VSi2 (P6222), cleavage on the (10-11) plane, C40 structure, a corrugated cut whose sides interlock by 0.03 Å, with Si outermost on both sides
functional: DFT-r2SCAN
remark: r2SCAN probably overstates the clean faces' magnetism; this cut was chosen for its relaxed work, and a flat one may break fewer bonds
traction (at a rigid opening of 1.4 Å): 17.6 GPa
traction (at a rigid opening of 1.9 Å): 6.35 GPa
traction (at a rigid opening of 2.6 Å): 2.87 GPa
traction (at a rigid opening of 3.6 Å): 1.16 GPa